Simulation summary

According to r²SCAN+rVV10, the (110) surface of ZnIn2GeN4 (space group Pc) (remark: may be polar) has a surface energy γ of 1.8 J m⁻². At the r²SCAN+rVV10 level, the (112) facet of Sn5AuSe4 (space group #139) (remark: perhaps lowered by a distortion) shows a surface energy γ of 0.4 J m⁻². At the r²SCAN+rVV10 level, the (01-12) surface of Ag3BiTe4 (space group R3m) (remark: perhaps lowered by a distortion) shows a surface energy γ of 0.3 J m⁻². At the r2SCAN level, the (113) facet of Ga2CoFe5 (space group #115) shows a surface energy γ of 2.1 J m⁻². According to r2SCAN, the (310) facet of zircon-type ScAsO4 has a surface energy γ of 0.9 J m⁻². According to r2SCAN, the (100) facet of Ga6Mn5 (space group #12) has a surface energy γ of 1.1 J m⁻². At the r²SCAN+rVV10 level, the (101) facet of CdBa3O (space group #140) shows a surface energy γ of 0.6 J m⁻². According to r2SCAN, the (101) facet of Ga10NiCe2 (space group #139) has a surface energy γ of 1.0 J m⁻². According to r²SCAN+rVV10, the (001) surface of OsSbS (space group P21/c) has a surface energy γ of 1.6 J m⁻². According to r2SCAN, the (001) facet of Li3La2B3O9 (space group #14) has a surface energy γ of 1.0 J m⁻². According to r2SCAN, the (211) surface of SrCu2SnSe4 (space group I-4) (remark: may be polar) has a surface energy γ of 0.3 J m⁻². At the r²SCAN+U+rVV10 level, the (100) facet of SnLa4O8 (space group #12) shows a surface energy γ of 1.0 J m⁻². According to r²SCAN+rVV10, the (011) facet of C6ON4 (space group #14) has a surface energy γ of 0.2 J m⁻². According to r²SCAN+rVV10, the (001) surface of FeRh5Ga4 (space group P4/mmm) has a surface energy γ of 2.0 J m⁻². According to r²SCAN+rVV10, the (20-1) surface of AgZnGaS3 (space group Cm) has a surface energy γ of 0.7 J m⁻². According to r2SCAN, the (210) surface of Nb3Bi (space group Pm-3n) has a surface energy γ of 1.9 J m⁻². According to r²SCAN+rVV10, the (10-14) facet of Sn4Sb2P (space group #166) has a surface energy γ of 0.6 J m⁻². According to r2SCAN, the (130) facet of Mo5Ta7 (space group #65) has a surface energy γ of 2.8 J m⁻². At the r2SCAN level, the (102) facet of CdMgSi2P4 (space group #82) shows a surface energy γ of 0.9 J m⁻². At the r2SCAN level, the (310) facet of A15 AlMo3 shows a surface energy γ of 3.1 J m⁻². At the r2SCAN level, the (201) surface of Zr4CuP (space group P4/mcc) shows a surface energy γ of 1.9 J m⁻². According to r2SCAN, the (10-12) facet of Sc3TlN2 (space group #194) has a surface energy γ of 1.4 J m⁻². According to r²SCAN+rVV10, the (0001) surface of AlB2 (space group P6/mmm) has a surface energy γ of 1.3 J m⁻². According to r2SCAN, the (001) facet of CuPr3Si2 (space group #62) has a surface energy γ of 1.0 J m⁻². According to r2SCAN, the (102) surface of NbBe8Sn7As16 (space group I-4) has a surface energy γ of 0.8 J m⁻². According to r2SCAN, the (110) facet of Rh14Ni (space group #136) has a surface energy γ of 2.0 J m⁻². According to r2SCAN, the (01-11) facet of Mg4Ca7BaO12 (space group #156) has a surface energy γ of 0.6 J m⁻². At the r2SCAN level, the (01-18) facet of ordered YSe0.75S0.25 (space group #166) shows a surface energy γ of 0.6 J m⁻². According to r²SCAN+rVV10, the (100) facet of ordered Mg0.75Zn0.25Te (space group #31) has a surface energy γ of 0.4 J m⁻². According to r2SCAN, the (10-10) facet of Tl3BO3 (space group #176) has a surface energy γ of 0.2 J m⁻². At the r2SCAN level, the (22-1) facet of Zn2HgTe3 (space group #9) shows a surface energy γ of 0.3 J m⁻². At the r2SCAN level, the (011) facet of Nb3Hf (space group #71) shows a surface energy γ of 2.1 J m⁻².